First-principles data

transition-state theory on HSE06-D3(BJ)//r2SCAN+rVV10 (no better than guessing on published processes) predicts that the initial uptake of (ethylcyclopentadienyl)(pyrrolyl)ruthenium with no inhibitor on amorphous Si$_3$N$_4$ film surface (4.3 NH$_2$/nm² and 4.3 NH/nm²) against amorphous SiO$_2$ film surface (4.1 OH/nm²) (precursor at 10 Pa) (remark: r2SCAN+rVV10 missed its lab check on sticking probabilities; first steps on ideal surfaces, not a film's selectivity; one patch of a glass that a learned potential made; the limits are for a further step that takes 1 s or no time; the slab has a lower form; this approach missed its lab check on selectivity; uptake on SiO2 is rough) has a lower limit of log10 of the uptake rate on Si3N4 over that on SiO2 (150 °C) of -17.2, a lower limit of log10 of the uptake rate on Si3N4 over that on SiO2 (250 °C) of -14.0, a upper limit of log10 of the uptake rate on Si3N4 over that on SiO2 (150 °C) of -11.0 and a upper limit of log10 of the uptake rate on Si3N4 over that on SiO2 (250 °C) of -8.9.